Computed values

beta-Si3N4 (P63/m), C on N's site next to Mg on Si's site, in its lowest form at each charge by DD-r2SCAN (remark: the pair may not be bound; the supercell may bias an open shell's anisotropy; not checked against measurements) -> dΔE_f/dε for (001) in-plane biaxial strain (positive in tension), q = -2, ε_F = 0 at the VBM -270 meV/%, lowest slope of formation energy vs. tensile strain among defect orientations, uniaxial stress along [100], charge -2, Fermi level at the valence band maximum -119 meV/%, max ∂E_form/∂ε for [100] uniaxial stress, tension positive, maximum taken over orientations, charge state q = -2, ε_F = VBM -38 meV/%